DFT results

When monoclinic Al2As2Ga3N3 (space group C2, #5) is calculated with PBEsol, the formation energy referenced to the C2 phases of Ga5N3As2 and Al5N3As2 is 23.83 meV/atom and the hole effective mass (harmonic mean over directions) is 1.258 m₀.